Computed values

| Compound | Symmetry | System | Theory | Remark | Quadrupolar coupling constant CQ of ¹¹⁵In [MHz] | Site spin magnetisation (Voronoi-cell integration) [electrons] |
|---|---|---|---|---|---|---|
| bixbyite In2O3 | Ia-3 | N on O's site next to Ti on In's site, charge +1, spin 1/2, on the In site with 6 O at a mean 2.19 Å, about C1 symmetry, nucleus: In with 5 O at 2.18 to 2.21 Å and 1 N at 2.28 Å, 2.28 Å from the atom with the most spin | PBEsol on HSE06 geometries | this charge is never the stable one | 160 | -0.001 |